Simulation summary

A neutral La vacancy in LaMn2BSi2 (space group P4/mmm) (24-atom cell) was studied in r2SCAN+rVV10, where its DOS within ~0.4 eV of EF equals 0.382 states/eV per atom, its spin polarisation near the Fermi level equals -1.37 %, its total spin magnetic moment of the cell equals 20.44 Bohr magnetons and its largest atomic spin magnetic moment equals 2.755 Bohr magnetons. Within HSEsol, Au6 Ga1 Zn1 (space group #12) (remark: doubtful) is found to have a DOS within ~0.4 eV of EF of 0.213 states/eV per atom. Within PBEsol, a neutral carbon vacancy in C1 Nb1 Ta1 (space group #156) (simulation box of 27 atoms) is found to have a DOS within ~0.4 eV of EF of 0.496 states/eV per atom. Within HSE06, a neutral Hf-on-Sc antisite in ScHfN2 (space group R-3m) (28-atom cell) (remark: doubtful) is found to have a DOS within ~0.4 eV of EF of 0.181 states/eV per atom.